Computed values

CoCO3 in Pnma; r²SCAN+U; ΔEf -1.49 eV per atom [experiment: CoCO3 (R-3c): formation enthalpy = -713 kJ/mol (298 K)]
ZrPdAl in P63/mmc; r²SCAN; ΔEf -0.74 eV per atom
FrMgVF6 in Imma; r²SCAN+U; ΔEf -3.44 eV per atom
LiCmPo2 in R-3m; r²SCAN+rVV10; ΔEf -1.16 eV per atom
Rb4BiF in Cmcm; r²SCAN+rVV10; ΔEf -1.28 eV per atom
Cs3Ca2PuO6 in C2/m; r²SCAN; ΔEf -2.54 eV per atom
Y3NiAg2In3 in P-62m; r²SCAN; ΔEf -0.53 eV per atom
C11H15N5S in P-1; r²SCAN+rVV10; ΔEf -0.06 eV per atom
SrPdAl5 in P4/mmm; r²SCAN; ΔEf -0.30 eV per atom
TlBi3O4I2 in Amm2; r²SCAN; ΔEf -1.11 eV per atom
TiRh2Ir in P4/mmm; r²SCAN; ΔEf -0.71 eV per atom
Ti5Re4Rh in P4/mmm; r²SCAN; ΔEf -0.56 eV per atom